[r²SCAN] (010) monoclinic IrMgP surface in No. 14, 10.3 Å thick film: specific surface energy = 1.47 J m⁻²